Computed values

compound & system & theory & remark & result \\
\hline
non-crystalline Ga$_{2}$O$_{3}$ & O atom (of a hydroxyl; neighbours Ga at 1.88 Å (which has 4 O), Ga at 2.08 Å (5 O); H at 0.977 Å; 0.98 Å from the defect) at interstitial H (charge +1; as a hydroxyl; nearest metals Ga at 2.4 Å, Ga at 2.5 Å, Ga at 2.5 Å, Ga at 2.7 Å and Ga at 2.8 Å), 1 eV line broadening, absolute energy scale set by the measured peak of ZnO & r2SCAN with a full core hole & such values missed their lab check; a learned potential made the glass & O K-edge absorption onset at a cross section of 0.25 Mb 533.70 eV; O K-edge XAS centroid (528–548 eV) 539.59 eV; O K-edge XAS peak position (only peak) 538.4 eV \\
a-InGaZnO (In:Ga:Zn = 1:3:2) & O atom (neighbours Ga at 1.82 Å (which has 4 O), Ga at 1.83 Å (4 O), Zn at 2.11 Å (4 O)), sample 2, generated by quenching, no defect introduced, smeared by 1 eV, energy axis anchored to the peak position measured for ZnO & LAK with a full core hole on r2SCAN geometries & such values missed their lab check; a learned potential made the glass & O K-edge absorption onset at a cross section of 0.25 Mb 532.14 eV; O K-edge XAS centroid (528–548 eV) 538.69 eV; photon energy of the 1st of 4 absorption maxima at the oxygen K edge 534.5 eV; O K-edge XAS peak position (peak 2 of 4) 536.7 eV; photon energy at the 3rd of 4 O K-edge absorption maxima 542.7 eV; O K-edge NEXAFS peak position (4th of 4) 546.1 eV \\
amorphous indium gallium oxide with an atomic In:Ga ratio of 3:1 & O atom (neighbours Ga at 1.82 Å (which has 4 O), In at 2.06 Å (5 O), In at 2.22 Å (6 O)), sample 4, generated by quenching, no defect introduced, smeared by 1 eV, energy axis anchored to the peak position measured for ZnO & r2SCAN with half a core hole & such values missed their lab check; a learned potential made the glass & O K-edge absorption onset at a cross section of 0.25 Mb 531.71 eV; O K-edge XAS centroid (528–548 eV) 538.79 eV; photon energy of the 1st of 3 absorption maxima at the oxygen K edge 533.9 eV; O K-edge XAS peak position (peak 2 of 3) 538.5 eV; photon energy at the 3rd of 3 O K-edge absorption maxima 541.4 eV \\
non-crystalline InGaZnO$_{4}$ & O atom (neighbours Ga at 1.83 Å (which has 4 O), Zn at 1.98 Å (5 O), In at 2.04 Å (5 O)), sample 3, generated by quenching, no defect introduced, smeared by 1 eV, energy axis anchored to the peak position measured for ZnO & r2SCAN with half a core hole & such values missed their lab check; a learned potential made the glass & O K-edge absorption onset at a cross section of 0.25 Mb 531.51 eV; O K-edge XAS centroid (528–548 eV) 538.75 eV; photon energy of the 1st of 3 absorption maxima at the oxygen K edge 535.3 eV; O K-edge XAS peak position (peak 2 of 3) 538.9 eV; photon energy at the 3rd of 3 O K-edge absorption maxima 543.7 eV \\
amorphous indium zinc oxide with an atomic In:Zn ratio of 1:3 & O atom (neighbours Zn at 1.94 Å (which has 4 O), Zn at 1.96 Å (4 O), Zn at 1.99 Å (5 O), Zn at 2.32 Å (5 O)), sample 4, generated by quenching, no defect introduced, smeared by 1 eV, energy axis anchored to the peak position measured for ZnO & r2SCAN with a full core hole & such values missed their lab check; a learned potential made the glass & O K-edge absorption onset at a cross section of 0.25 Mb 531.71 eV; O K-edge XAS centroid (528–548 eV) 538.53 eV; photon energy of the 1st of 3 absorption maxima at the oxygen K edge 534.2 eV; O K-edge XAS peak position (peak 2 of 3) 540.7 eV; photon energy at the 3rd of 3 O K-edge absorption maxima 543.0 eV \\
a-InGaZnO (In:Ga:Zn = 3:1:1) & O atom (neighbours Ga at 1.90 Å (which has 4 O), In at 2.22 Å (6 O), In at 2.32 Å (6 O)), sample 4, generated by quenching, no defect introduced, smeared by 1 eV, energy axis anchored to the peak position measured for ZnO & r2SCAN with half a core hole & such values missed their lab check; a learned potential made the glass & O K-edge absorption onset at a cross section of 0.25 Mb 531.53 eV; O K-edge XAS centroid (528–548 eV) 538.28 eV; photon energy of the 1st of 3 absorption maxima at the oxygen K edge 533.8 eV; O K-edge XAS peak position (peak 2 of 3) 537.4 eV; photon energy at the 3rd of 3 O K-edge absorption maxima 543.2 eV \\
a-InGaZnO (In:Ga:Zn = 1:3:6) & O atom (neighbours Ga at 1.93 Å (which has 4 O), Zn at 1.96 Å (3 O), Zn at 1.97 Å (4 O), In at 2.25 Å (6 O); 2.26 Å from the defect) at an O vacancy (charge 0; the missing O was bonded to 2 In, 1 Ga and 1 Zn; nearest metals Zn at 1.8 Å, In at 1.8 Å, Ga at 2.3 Å, In at 2.6 Å and Zn at 3.3 Å), 1 eV line broadening, absolute energy scale set by the measured peak of ZnO & r2SCAN with a full core hole & such values missed their lab check; a learned potential made the glass; it may ionize in a larger cell & O K-edge absorption onset at a cross section of 0.25 Mb 532.14 eV; O K-edge XAS centroid (528–548 eV) 538.72 eV; photon energy of the 1st of 4 absorption maxima at the oxygen K edge 534.8 eV; O K-edge XAS peak position (peak 2 of 4) 538.2 eV; photon energy at the 3rd of 4 O K-edge absorption maxima 541.8 eV; O K-edge NEXAFS peak position (4th of 4) 546.1 eV \\
amorphous In-Ga-Zn oxide (In:Ga:Zn = 2:1:2) & O atom (neighbours Ga at 1.88 Å (which has 4 O), Ga at 1.89 Å (4 O), Zn at 1.99 Å (4 O)), defect-free, quenched sample 1, 1 eV broadening, energy scale calibrated to ZnO's measured peak & LAK with a full core hole on r2SCAN geometries & such values missed their lab check; a learned potential made the glass & O K-edge absorption onset at a cross section of 0.25 Mb 532.79 eV; O K-edge XAS centroid (528–548 eV) 538.40 eV; photon energy of the 1st of 3 absorption maxima at the oxygen K edge 534.8 eV; O K-edge XAS peak position (peak 2 of 3) 536.9 eV; photon energy at the 3rd of 3 O K-edge absorption maxima 543.9 eV \\